First-principles data

Y4FeGa12 (Im-3m, cubic) by DFT (PBEsol) -> largest spin moment on one atom 1.384 μB
NbMo2Se6, sheet by r²SCAN+D3(BJ) -> largest spin moment on one atom 0.384 μB
FeCuSbAsO6 (R3) by HSEsol (remark: doubtful: the cells may be in different spin or electronic states, so their differences needn't come from the stated change) -> largest spin moment on one atom 3.522 μB
CrTe3Se8 (P-3m1, trigonal) by HSE06 hybrid DFT -> largest spin moment on one atom 3.047 μB